Calculated properties

r²SCAN-D4//ωB97X-D3(BJ) gives H atom elimination from PH(CF3) upon gas-phase electron capture to leave the P(CF3)⁻ anion (remark: not checked against measurements) a thermochemical threshold Eth(0 K) of 1.45 eV. r²SCAN-D4//ωB97X-D3(BJ) predicts that the gas-phase dissociative ionization e⁻ + Si(NMe2)3(OEt) → Si(NMe2)3 + OEt⁺ (rearranged) + 2 e⁻ (remark: not checked against measurements) has a thermochemical threshold Eth(0 K) of 11.22 eV.